crystal & symmetry & functional & r²SCAN bandgap including SOC [eV] \\
\hline
BaSrHgAs2 & Cmc21 & r2SCAN+SOC & 0.43 \\
SbSeF & P3m1 & r2SCAN+SOC & 0.82 \\
BaSrCe2O6 & P21/m & r2SCAN+SOC & 2.32 \\
C$_{15}$H$_7$FO$_2$ & P-1, #2 & r2SCAN+SOC & 2.14 \\